Simulation summary

r²SCAN run on monoclinic Mn2Fe6GeAs7 [Pm] finished: bulk modulus = 80 GPa
r²SCAN run on monoclinic LiZnGe3N5 [P21] finished: bulk modulus = 153 GPa